amorphous InGaZnO4, O atom (neighbours Ga at 1.83 Å (which has 4 O), Ga at 1.92 Å (4 O), In at 2.28 Å (4 O); 2.8 Å from the defect) at an O vacancy (charge 0; the missing O was bonded to 2 In and 2 Ga; nearest metals In at 1.6 Å, Ga at 2.0 Å, Ga at 2.4 Å, In at 2.6 Å and Zn at 2.9 Å), 1 eV broadening, energy scale calibrated to ZnO's measured peak by r²SCAN with half a core hole (remark: such values missed their lab check; a learned potential made the glass) => photon energy at which the O K-edge absorption cross section first reaches 0.25 Mb 530.94 eV, absorption-weighted mean photon energy ⟨E⟩ at the O K edge from 528 to 548 eV 538.75 eV, O K-edge XAS peak position (1st of 3 peaks) 533.8 eV, absorption peak position E$_{peak}$ at the O K edge (peak 2 of 3) 536.8 eV, O K-edge XAS peak energy E$_{peak}$ (3rd of 3) 542.1 eV